Crystal; System; Method; ¹⁴N Fermi contact hyperfine constant [MHz]; ¹⁴N dipolar HFCC A_dip (A∥ = A_iso + 2A_dip) [MHz]; CQ(¹⁴N) [MHz]; Quadrupole asymmetry parameter; N↑ − N↓ in the atom's Voronoi cell [electrons]; s-orbital spin population in the atom's PAW sphere [electrons]
aluminium nitride; substitutional Pd on the Al site (Pd_Al), charge +1, spin 1, about C3v symmetry, nucleus: N with 3 Al at 1.88 to 1.91 Å and 1 Pd at 2.04 Å, 2.04 Å from the atom with the most spin, mean of 3 alike; hybrid DFT (HSE06); 9.42; 6.88; 3.30; 0.02; 0.338; 0.011